{"compound": "Ca2Pt2Cu", "space_group": "C2/c", "method": "r2SCAN", "platinum electric field gradient (Vzz) [×10²¹ V/m²]": -36.9, "platinum electric field gradient (EFG) asymmetry parameter": 0.77}
{"compound": "Au2AlSn", "space_group": "R-3m", "method": "r2SCAN", "gold electric field gradient (Vzz) [×10²¹ V/m²]": -17.6, "gold electric field gradient (EFG) asymmetry parameter": 0.00, "magnitude of the Au quadrupole coupling constant [MHz]": 233, "frequency of the uppermost Au NQR line [MHz]": 117}
{"compound": "LaIrSiP", "space_group": "P4/nmm", "method": "r2SCAN", "iridium electric field gradient (Vzz) [×10²¹ V/m²]": 0.66, "iridium electric field gradient (EFG) asymmetry parameter": 0.00}
{"compound": "NiFeIrO₆", "space_group": "P3̄1c", "method": "r²SCAN+U", "iridium electric field gradient (Vzz) [×10²¹ V/m²]": 11.3, "iridium electric field gradient (EFG) asymmetry parameter": 0.00, "magnitude of the Ir quadrupole coupling constant [MHz]": 223, "frequency of the uppermost Ir NQR line [MHz]": 112}
{"compound": "HgGe(PO₄)₂", "space_group": "C2/m", "method": "r2SCAN", "mercury electric field gradient (Vzz) [×10²¹ V/m²]": -52.4, "mercury electric field gradient (EFG) asymmetry parameter": 0.31, "magnitude of the Hg quadrupole coupling constant [MHz]": 491, "frequency of the uppermost Hg NQR line [MHz]": 249}
{"compound": "Ta3RuPt2", "space_group": "Pmma", "method": "r2SCAN", "platinum electric field gradient (Vzz) [×10²¹ V/m²]": 15.6, "platinum electric field gradient (EFG) asymmetry parameter": 0.63}
{"compound": "HfMnRhPt", "space_group": "I4̄m2", "method": "r2SCAN", "platinum electric field gradient (Vzz) [×10²¹ V/m²]": -8.57, "platinum electric field gradient (EFG) asymmetry parameter": 0.00}
{"compound": "Y₃Mg₃PtZn₂", "space_group": "P6̄2m", "method": "r2SCAN", "platinum electric field gradient (Vzz) [×10²¹ V/m²]": 3.78, "platinum electric field gradient (EFG) asymmetry parameter": 0.00}